Computed values

crystal  system  theory  remark  dissociation energy at 0 K [eV]
gas-phase dissociation GeH2(OMe)⁻ → GeH2⁻ + OCH3  -  ωB97M-V//ωB97X-D3(BJ)  not checked against measurements  3.36
gas-phase dissociation WCl5(PMe3)⁺ → WCl5⁺ + PMe3  -  ωB97M-V//ωB97X-D3(BJ)  not checked against measurements; far from the other functionals  2.38
the gas-phase dissociation Ta(NH2)2⁺ → Ta(NH2)⁺ + NH2  -  ωB97M-V//ωB97X-D3(BJ)  not checked against measurements; a ground state's spin is unsure  4.89
the gas-phase dissociation TiBr4⁺ → TiBr3 + Br⁺  -  ωB97M-V//ωB97X-D3(BJ)  not checked against measurements; unsure, as CCSD(T) disagrees  4.22
HfOCl2⁻(g) → HfCl2(g) + O⁻(g)  -  ωB97M-V//ωB97X-D3(BJ)  not checked against measurements  7.69
gas-phase dissociation MoO2Cl(OtBu)⁻ → MoOCl(OtBu) + O⁻  -  ωB97M-V//ωB97X-D3(BJ)  not checked against measurements  6.63
Cl loss from CuCl(N2)⁺ to give Cu(N2)⁺ in the gas phase  -  ωB97M-V//ωB97X-D3(BJ)  not checked against measurements  1.60
the gas-phase dissociation ZnMe(vinyl)⁺ → ZnMe + C2H3⁺  -  ωB97M-V//ωB97X-D3(BJ)  not checked against measurements  3.00
loss of neutral CO from CF3CO⁻ to form CF3⁻ in the gas phase  parent molecule: trifluoroacetyl radical  ωB97M-V//ωB97X-D3(BJ)  not checked against measurements  0.04
Cl loss from GeCl3(NC4H8)⁺ to give GeCl2(NC4H8)⁺ in the gas phase  ligand: pyrrolidino  ωB97M-V//ωB97X-D3(BJ)  not checked against measurements  2.85
gas-phase dissociation GaF3(NCMe)⁻ → GaF2(NCMe) + F⁻  NCMe: acetonitrile  ωB97M-V//ωB97X-D3(BJ)  not checked against measurements  3.36
RuH2(PF3)2⁻(g) → RuH(PF3)2(g) + H⁻(g)  -  ωB97M-V//ωB97X-D3(BJ)  not checked against measurements  4.23
gas-phase dissociation GaMe(OH)2⁻ → Ga(OH)2 + CH3⁻  -  ωB97M-V//ωB97X-D3(BJ)  not checked against measurements  3.34
gas-phase dissociation TeH(vinyl)⁺ → Te(vinyl)⁺ + H  -  ωB97M-V//ωB97X-D3(BJ)  not checked against measurements  2.72
gas-phase dissociation SiCl3(NEt2)⁻ → SiCl2(NEt2)⁻ + Cl  -  ωB97M-V//ωB97X-D3(BJ)  not checked against measurements  2.61
the gas-phase dissociation AlH3(SMe2)⁺ → AlH3 + Me2S⁺  -  ωB97M-V//ωB97X-D3(BJ)  not checked against measurements  0.61